{"formula": "orthorhombic Au3GaBi2", "sg": "Imm2", "xc": "r2SCAN", "average Bader charge of Au [e]": -0.58, "average Bader charge of Ga [e]": 0.66, "average Bader charge of Bi [e]": 0.54}